Simulation summary

- HI adsorbed on Ru(0001) precovered with 5.9 Cl per nm², 1.02 nm² cell: optB88-vdW//rev-vdW-DF2 (remark: the same calculation in rev-vdW-DF2 missed its lab check on clean surfaces) adsorption energy (negative if bound) -0.92 eV
- cyclo[C(CH2)CHCHCHCH] on Ir(211) with O precoverage 3.7 atoms nm⁻², 1.09 nm² surface supercell: rev-vdW-DF2 (remark: this method missed its lab check on clean surfaces) adsorption energy (negative if bound) -3.24 eV, change in adsorption energy from the clean surface (positive if weaker) 0.80 eV
- Si2Cl6 adsorbed on bare hexagonal La2O3(0001), coverage 0.83 per nm², intact: rev-vdW-DF2//r2SCAN+rVV10 (remark: not checked against measurements; at best metastable, as a reacted form is lower in r2SCAN+rVV10) adsorption energy (negative if bound) -1.81 eV
- RuF5 adsorbed on Ru/Si-terminated CsCl-type RuSi(110) precovered with 16.5 Ru per nm², 0.97 nm² surface supercell: RPBE//rev-vdW-DF2 (remark: the same calculation in rev-vdW-DF2 missed its lab check on clean surfaces; the program warned about an electronic state; it may split as it lands) adsorption energy (negative if bound) -3.86 eV
- Si2Cl6 adsorbed on Si-terminated CoSi2(111) precovered with 3.4 acac per nm², 1.49 nm² cell, acac: acetylacetonate: rev-vdW-DF2 (remark: this method missed its lab check on clean surfaces; the surface itself rearranges; the layer rearranges into a lower form than its reference; the layer has a lower arrangement that the search missed) adsorption energy (negative if bound) -0.44 eV
- HCHO adsorbed on Rh(111) already carrying 3.0 CH2CHCH2 adsorbates per square nanometre, 1.01 nm² surface supercell: rev-vdW-DF2 (remark: this method missed its lab check on clean surfaces) adsorption energy (negative if bound) -1.12 eV, change in adsorption energy from the clean surface (positive if weaker) 0.01 eV
- NH2 on wurtzite ZnO(0001) fluorinated with 5.6 nm⁻² bridging F, molecular adsorption, coverage 0.92 nm⁻²: r2SCAN+rVV10 (remark: not checked against measurements; the gap nearly closes, so it's sensitive to the cell and method; the slab has an unscreened polarization field) adsorption energy (negative if bound) -1.12 eV
- Cu(P(CH3)3)(acac) adsorbed on Al-terminated θ-CuAl2(001) precovered with 21.9 Cu per nm², 1.83 nm² cell, acac: acetylacetonate: rev-vdW-DF2 (remark: this method missed its lab check on clean surfaces; the surface itself rearranges; a bond is so stretched that an adsorbate may be little more than its pieces; the layer rearranges into a lower form than its reference; an adsorbed state may be short-lived; it may split as it lands; the layer is metastable) adsorption energy (negative if bound) -2.82 eV
- RhCl3 adsorbed on the Cl-precovered (5.9 nm⁻²), Al/Rh-terminated RhAl(110) surface, 1.01 nm² surface supercell: optB88-vdW//rev-vdW-DF2 (remark: the same calculation in rev-vdW-DF2 missed its lab check on clean surfaces; an adsorbed state may be short-lived) adsorption energy (negative if bound) -3.17 eV
- Ru(EtCp)2 adsorbed on bare Ge(100), with buckled dimers (p(2×2)), coverage 0.78 per nm², intact: rev-vdW-DF2//r2SCAN+rVV10 (remark: the same calculation in r2SCAN+rVV10 missed its lab check; partly dissociated, with a bond stretched by over 18%) adsorption energy (negative if bound) -1.27 eV
- HSi(NMe2)3 on the clean Al(111) surface, molecular adsorption, coverage 0.91 nm⁻²: r2SCAN+rVV10 (remark: this method missed its lab check) adsorption energy (negative if bound) -0.69 eV
- N2 + bare rutile TiO2(110) system, molecular adsorption, coverage 0.87 nm⁻²: ωB97M-V//r2SCAN+rVV10 (remark: depends on the slab's thickness) adsorption energy (negative if bound) -0.37 eV
- Ta(NMe2)5 adsorbed on bare GaN(10-10), molecular adsorption, coverage 0.55 nm⁻²: HSE06-D3//r2SCAN+rVV10 (remark: not checked against measurements; at best metastable, as a reacted form is lower in r2SCAN+rVV10) adsorption energy (negative if bound) -2.72 eV
- CHF3 adsorbed on a free monolayer of WS2, coverage 0.72 per nm², intact: r2SCAN+rVV10 (remark: not checked against measurements) adsorption energy (negative if bound) -0.19 eV
- acetic acid adsorbed on graphite(0001), molecular adsorption, coverage 0.77 nm⁻²: RPBE-D3//r2SCAN+rVV10 adsorption energy (negative if bound) -0.30 eV
- HBr on InP(100)-(2×2) whose top layer is P dimers, each capped by one H, molecular adsorption, coverage 0.72 nm⁻²: r2SCAN+rVV10 (remark: not checked against measurements; at best metastable, as a reacted form is lower in r2SCAN+rVV10) adsorption energy (negative if bound) -0.48 eV